Computed values

SiO2 on Si(001) under 1.5% biaxial compression, interstitial H (charge +1; 0.5 Å into the amorphous SiO2 from the interface; nearest its centre are H at 0.0 Å, Si at 1.5 Å and O at 2.4 Å) in a stack
functional: PBEsol on HSE06 geometries
remark: atoms' shifts narrowly missed their lab check; one small model of the interface; includes a wider rearrangement of the stack
initial-state Si 2p binding-energy shift caused by the defect (one atom 3.0 Å from the defect's centre): 0.94 eV
initial-state Si 2p binding-energy shift caused by the defect (one atom 3.1 Å from the defect's centre): 1.42 eV
initial-state O 1s binding-energy shift caused by the defect (one atom 3.1 Å from the defect's centre): 0.32 eV
initial-state Si 2p binding-energy shift caused by the defect (mean over 2 atoms 3.2 Å from the defect's centre): 0.34 eV
initial-state O 1s binding-energy shift caused by the defect (one atom 3.4 Å from the defect's centre): 0.32 eV
initial-state Si 2p binding-energy shift caused by the defect (one atom 3.4 Å from the defect's centre): 0.36 eV